DFT results

OH-terminated α-cristobalite SiO2(101) with 4.9 single Si-OH groups per nm², band of the antisymmetric Mo-Cl stretch of Cl bonded to Mo (one mode per cell) at the reacting site after the step O-H* + MoCl5 → O-MoCl4* + HCl, in-plane cell area of 1.6 nm² / rev-vdW-DF2 (remark: not checked against measurements; the product may have lower forms; less sure, as it couples to atoms that were held) / IR band intensity per simulation cell (electric field along the surface normal) 0.1 km/mol
β-Si3N4(0001) functionalized with NH2 at 6.0/nm² and NH at 6.0/nm², band of the skeletal bend at CH bonded to two C (the 3rd highest in wavenumber of 3 such; one mode per cell) at the reacting site after the step N-H* + SiPh(OMe)3 → N-SiPh(OMe)2* + MeOH, in-plane cell area of 1.5 nm² / rev-vdW-DF2 (remark: not checked against measurements; the product may have lower forms; less sure, as it couples to atoms that were held) / IR band intensity per simulation cell (electric field along the surface normal) 3.5 km/mol
clean (100) face of silicon with p(2×2)-ordered buckled dimers, band of the Hf-Cl stretch of Cl bonded to Hf (mixed with the motion of the slab's own bonds; the lower in wavenumber of 2 such; 2 modes per cell) at the reacting site after the step HfCl4 → HfCl3* + Cl*, in-plane cell area of 1.2 nm² / r2SCAN+rVV10 (remark: not checked against measurements; the product may have lower forms; less sure, as it couples to atoms that were held) / IR band intensity per simulation cell (electric field along the surface normal) 3.1 km/mol
bare Ru(0001), band of the antisymmetric Ru-N stretch of NH bonded to three Ru (2 modes per cell) at the reacting site after the step NH2* → NH* + H* (earlier: NH2 is adsorbed alone), 1.0 nm² cell / r2SCAN+rVV10 (remark: not checked against measurements; the product may have lower forms) / IR band intensity per simulation cell (electric field along the surface normal) 0.0 km/mol